Computed values

MoOCl3/Mo(110) adsorption system | RPBE//rev-vdW-DF2 (remark: the same calculation in rev-vdW-DF2 missed its lab check; some starts fell apart, so it may be short-lived) | adsorption energy (negative if bound): -3.18 eV | formation energy (against Mo(s), HCl(g), H2O(g) and H2(g)): -3.82 eV
atomic O adsorbed on amorphous HfO2 with 6.7 F per nm², coverage 0.84 per nm² | RPBE-D3//r2SCAN+rVV10 (remark: not checked against measurements; one small patch, and a learned potential made the glass; the surface is metastable, as it has a lower form; a bond of the surface opens) | adsorption energy (negative if bound): -2.22 eV | adsorption energy (against half a free O2 molecule): 0.67 eV
SiClI3 on Si-terminated hexagonal MoSi2(10-11) | optB88-vdW//rev-vdW-DF2 (remark: the same calculation in rev-vdW-DF2 missed its lab check) | adsorption energy (negative if bound): -0.85 eV | formation energy (against HCl(g), SiH4(g), HI(g) and H2(g)): -3.68 eV
SiH3Cl adsorbed on H-terminated Si(111), with one H on each top Si atom, coverage 0.87 per nm², intact | r2SCAN+rVV10 (remark: not checked against measurements) | adsorption energy (negative if bound): -0.18 eV
SiO on Al-terminated Al3Ti(110) | rev-vdW-DF2 (remark: this method missed its lab check; some starts fell apart, so it may be short-lived) | adsorption energy (negative if bound): -2.56 eV | formation energy (against H2O(g), SiH4(g) and H2(g)): -1.25 eV
CH2CHOH/Rh(111) adsorption system | rev-vdW-DF2 (remark: this method missed its lab check) | adsorption energy (negative if bound): -1.33 eV | formation energy (against CH4(g), H2O(g) and H2(g)): 1.62 eV
Ru(acac)3 adsorbed on α-Al2O3(0001), hydroxylated to 15.3 bridging OH per nm², coverage 0.73 per nm², intact | RPBE-D3//r2SCAN+rVV10 (remark: not checked against measurements) | adsorption energy (negative if bound): -1.04 eV
tBuOH adsorbed on hydroxylated anatase TiO2(001), with 4.7 terminal OH per nm², coverage 0.78 per nm², intact | r2SCAN+rVV10 (remark: not checked against measurements; the real surface's reconstruction is left out) | adsorption energy (negative if bound): -0.93 eV
Me3SiCl/Cu(100) (clean surface), coverage 0.99 per nm², intact | rev-vdW-DF2 (remark: the same calculation in r2SCAN+rVV10 missed its lab check) | adsorption energy (negative if bound): -0.49 eV
TiCl4 on GaN(0001) with the top Ga atoms 75% NH2- and 25% NH3-covered, coverage 0.95 per nm², intact | HSE06-D3//r2SCAN+rVV10 (remark: not checked against measurements; the slab has an unscreened polarization field) | adsorption energy (negative if bound): -0.55 eV
Al(CH3CH(CH2)CH3)2(Me-amd) adsorbed on Al/Sc-terminated Al3Sc(111), Me-amd: N,N'-dimethylacetamidinate | r2SCAN+rVV10//rev-vdW-DF2 (remark: the same calculation in rev-vdW-DF2 missed its lab check) | adsorption energy (negative if bound): -1.61 eV | formation energy (against Al(s), CH4(g), NH3(g) and H2(g)): 8.04 eV
dicobalt hexacarbonyl tert-butylacetylene adsorbed on β-Si3N4(0001) with 6.0 NH2 and 6.0 NH per nm², coverage 0.67 per nm², intact | HSE06-D3//r2SCAN+rVV10 (remark: not checked against measurements) | adsorption energy (negative if bound): -0.93 eV
atomic Cl adsorbed on bare Ni(111), coverage 1.20 per nm² | RPBE (remark: the same calculation in r2SCAN+rVV10 missed its lab check) | adsorption energy (negative if bound): -3.14 eV | adsorption energy (against half a free Cl2 molecule): -1.84 eV
Al(C2H5)3 on Al-terminated θ-CuAl2(001) with 21.9 preadsorbed Cu atoms per nm², 1.46 nm² cell | optB88-vdW//rev-vdW-DF2 (remark: the same calculation in rev-vdW-DF2 missed its lab check on clean surfaces; the surface itself rearranges; the layer rearranges into a lower form than its reference; an adsorbed state may be short-lived; the layer has a lower arrangement that the search missed; the layer is metastable) | adsorption energy (negative if bound): -1.87 eV | change in adsorption energy from the clean surface (positive if weaker): -0.58 eV
CpH adsorbed on Sc/Si-terminated ScSi(010) (axes c < a < b) | RPBE//rev-vdW-DF2 (remark: the same calculation in rev-vdW-DF2 missed its lab check) | adsorption energy (negative if bound): -0.31 eV | formation energy (against CH4(g) and H2(g)): 6.19 eV
EtSH adsorbed on dried amorphous SiO2, with strained, exposed Si and 1.4 free OH per nm², coverage 0.69 per nm², intact | RPA@PBEsol//r2SCAN+rVV10 (remark: the same calculation in CCSD(T)-corrected RPA+rSE missed its lab check; one small patch, and a learned potential made the glass; the surface is metastable, as it has a lower form; at best metastable, as a reacted form is lower in r2SCAN+rVV10) | adsorption energy (negative if bound): -0.80 eV
AlCl3 adsorbate on the clean (0001) surface of ruthenium, coverage 0.99 per nm², intact | rev-vdW-DF2 (remark: the same calculation in r2SCAN+rVV10 missed its lab check; counts from the monomer, though the vapour can be largely dimers; at best metastable, as a reacted form is lower in r2SCAN+rVV10) | adsorption energy (negative if bound): -2.34 eV
SiBrCl3 on Si-terminated Mo5Si3(110) | RPBE//rev-vdW-DF2 (remark: the same calculation in rev-vdW-DF2 missed its lab check) | adsorption energy (negative if bound): 0.25 eV | formation energy (against HCl(g), SiH4(g), HBr(g) and H2(g)): -2.46 eV
HCl on fluorinated β-phase Ga2O3(010) with terminal and bridging F densities of 2.9 and 8.7 nm⁻², coverage 0.73 per nm², intact | RPA@PBEsol//r2SCAN+rVV10 (remark: not checked against measurements; partly dissociated, with a bond stretched by over 18%; the surface is metastable, as it has a lower form) | adsorption energy (negative if bound): -0.72 eV
single F atom on clean rutile-phase GeO2(110), coverage 0.93 per nm² | rev-vdW-DF2//r2SCAN+rVV10 (remark: not checked against measurements; a self-trapped state could be lower; the gap nearly closes, so it's sensitive to the cell and method; depends on the slab's thickness) | adsorption energy (negative if bound): -2.67 eV | adsorption energy (against half a free F2 molecule): -1.49 eV
Si2H6 adsorbate on the clean (0001) surface of cobalt, coverage 1.19 per nm², intact | RPBE (remark: the same calculation in r2SCAN+rVV10 missed its lab check; partly dissociated, with a bond stretched by over 18%; at best metastable, as a reacted form is lower in r2SCAN+rVV10) | adsorption energy (negative if bound): -2.23 eV
SiH2 adsorbed on bare TiSi2(001), Strukturbericht type C54, coverage 0.64 per nm², intact | rev-vdW-DF2 (remark: not checked against measurements; the thin slab distorts; the surface is metastable, as it has a lower form) | adsorption energy (negative if bound): -3.45 eV
NH2 adsorbed on bare wurtzite ZnO(10-10), coverage 0.75 per nm², intact | rev-vdW-DF2//r2SCAN+rVV10 (remark: not checked against measurements; a self-trapped state could be lower; the gap nearly closes, so it's sensitive to the cell and method) | adsorption energy (negative if bound): -1.68 eV
BH3 on the bare NiAl(110) surface, coverage 1.08 per nm², intact | rev-vdW-DF2 (remark: the same calculation in r2SCAN+rVV10 missed its lab check; counts from the monomer, though the vapour can be largely dimers) | adsorption energy (negative if bound): -1.66 eV
ZrCp(NMe2)3 adsorbed on AlN(0001), with NH2 on three in four of the top Al atoms and NH3 on the rest, coverage 1.00 per nm², intact | r2SCAN+rVV10 (remark: not checked against measurements; the slab has an unscreened polarization field) | adsorption energy (negative if bound): -0.80 eV
Ir(CH2CHCH2)3/Ir(211) adsorption system | optB88-vdW//rev-vdW-DF2 (remark: the same calculation in rev-vdW-DF2 missed its lab check) | adsorption energy (negative if bound): -5.32 eV | formation energy (against Ir(s), CH4(g) and H2(g)): 5.37 eV
MoO2Cl2 adsorbed on fluorinated bixbyite Y2O3(111), with 3.1 bridging F per nm², coverage 0.52 per nm², intact | rev-vdW-DF2//r2SCAN+rVV10 (remark: not checked against measurements; at best metastable, as a reacted form is lower in r2SCAN+rVV10) | adsorption energy (negative if bound): -2.17 eV
tmeda adsorbed on Si-terminated CoSi2(111), tmeda: tetramethylethylenediamine | optB88-vdW//rev-vdW-DF2 (remark: the same calculation in rev-vdW-DF2 missed its lab check) | adsorption energy (negative if bound): -1.70 eV | formation energy (against CH4(g), NH3(g) and H2(g)): 4.01 eV
(3-aminopropyl)triethoxysilane adsorbed on Si0.5Ge0.5(100)-(2×1), with one H on each dimer atom, coverage 0.41 per nm², intact | ωB97M-V//r2SCAN+rVV10 (remark: not checked against measurements; one random arrangement of the alloy) | adsorption energy (negative if bound): -0.80 eV
TaCl5 adsorbed on a freestanding MoS2 monolayer with one S vacancy per 16 top-layer S sites, coverage 0.72 per nm², intact | r2SCAN+rVV10 (remark: not checked against measurements) | adsorption energy (negative if bound): -0.57 eV
SiPh(OMe)3 adsorbed on TiN(111), with a full layer of NH in the places of the next N, coverage 0.68 per nm², intact | vdW-DF2 (remark: not checked against measurements; an idealized termination) | adsorption energy (negative if bound): -0.81 eV
Ti(NMe2)4 adsorbed on bare RuAl(110), coverage 1.00 per nm², intact | vdW-DF2 (remark: the same calculation in r2SCAN+rVV10 missed its lab check) | adsorption energy (negative if bound): -1.23 eV